{"compound": "Co1 Mo1 Rh1", "space_group": "P2_1/m, no. 11", "method": "PBEsol", "density [g/cm³]": 11.09, "mean distance to the nearest neighbour [Å]": 2.533, "lattice constant a [Å]": 4.564, "lattice constant b [Å]": 4.173, "lattice constant c [Å]": 4.624, "β of the conventional cell [°]": 118.8}
{"compound": "Au2 O4 Sc1", "space_group": "I4_1/a, no. 88", "method": "MACE-MPA-0 (machine-learned potential)", "bulk modulus [GPa]": 135}
{"compound": "Ca3 Hf1 O7 Ti1", "space_group": "I4mm, no. 107", "system": "at 16 gigapascals", "method": "DD-PBE0", "calculated smallest direct gap [eV]": 4.172}
{"compound": "Ni1 O6 S1 Sr1", "space_group": "P312, no. 149", "method": "revTPSS", "mean electron effective mass [m_e]": 2.78}